Calculations on cubic equiatomic iron-cobalt [Pm-3m, cubic] (under (110)[001] shear, all other stress components relaxed) with DFT-PBEsol yield an elastic strain energy per atom at a shear strain of 1.4% of 1.0 meV per atom, an elastic strain energy per atom at a shear strain of 3.5% of 6.1 meV per atom, an elastic strain energy per atom at a shear strain of 7% of 24.1 meV per atom, an elastic strain energy per atom at a shear strain of 10.5% of 52.8 meV per atom, an elastic strain energy per atom at a shear strain of 14% of 90.4 meV per atom and an elastic strain energy per atom at a shear strain of 17.5% of 134.9 meV per atom.

With rev-vdW-DF2//r²SCAN+rVV10, we obtain for the reaction HCl(g) → HCl(surface, split or whole) on H-terminated Ge(100)-(2×1), one H per dimer atom, with 3.1 HCl per nm² adsorbed (1.28 nm² supercell) (remark: r2SCAN+rVV10 missed its lab check on metals; a rebuilt layer, which a real surface needn't reach) a mean energy change of the reaction on going from zero to this coverage of -0.44 eV and an average reaction energy from 2.3 per nm² to this coverage of -0.14 eV.

With DFT-HSE06, we obtain for a substitutional tantalum impurity at the lanthanum site in rhombohedral lanthanum aluminate [R-3c, rhombohedral] a most positive stable charge state of 2 e and a lowest stable charge state of -1 e.

Calculations on adsorbed CH₃CH(CH₃)NCCH₃ on Al-terminated Ni₂Al₃(10-11) with RPBE//rev-vdW-DF2 (remark: the same calculation in rev-vdW-DF2 missed its lab check) yield a formation energy w.r.t. CH₄(g) + NH₃(g) + H₂(g) of 4.80 eV.

Calculations on the reaction Al(N(CH3)2)3* → Al(N(CH3)2)2* + N(CH3)2* on Al/Cu-terminated θ-CuAl2(101) with harmonic transition-state theory on optB88-vdW//rev-vdW-DF2 (remark: the same calculation in rev-vdW-DF2 missed its lab check on barriers) yield a log10(k_f/s⁻¹) at 200 °C of 8.2, a log10(k_f/s⁻¹) at 300 °C of 9.1, a log10(k_f/s⁻¹) at 400 °C of 9.7, a log10 of the reverse reaction rate per site in s⁻¹ at unit coverages and 300 °C of 10.6 and a log10 of the reaction probability per incident gas molecule at 300 °C of 0.0.

Calculations on free-standing puckered GeSe ML with Si at one Ge site with r²SCAN+rVV10 (remark: an unsure charge correction; such values missed their lab check) yield a (+2/+1) defect level above the top of the valence band of -0.61 eV, a (+2/+1) defect level below the bottom of the conduction band of 2.22 eV, a vacuum-aligned ε(+2/+1) of -5.60 eV, a (0/−2) defect level above the top of the valence band of 1.72 eV, a (0/−2) defect level below the bottom of the conduction band of -0.11 eV and a vacuum-aligned ε(0/-2) of -3.27 eV.

With optB88-vdW//rev-vdW-DF2, we obtain for NO on Rh(100) (remark: the same calculation in rev-vdW-DF2 missed its lab check) an E_ad (negative = bound) of -2.69 eV and a formation energy w.r.t. NH₃(g) + H₂O(g) + H₂(g) of 1.41 eV.

Calculations on RuO4 adsorbed on bare Al(111) (coverage 0.91 per nm², intact) with r²SCAN+rVV10 (remark: at best metastable, as a reacted form is lower in r2SCAN+rVV10) yield a slab deformation energy of 0.26 eV, a deformation energy of the adsorbate of 2.98 eV, an adsorbate-surface interaction energy relative to the deformed fragments of -8.55 eV, a nonlocal dispersion component of E_ads of -0.25 eV, a ΔE_ZPE on adsorption of -0.02 eV and a maximum harmonic frequency of the adsorbate of 982 cm^-1.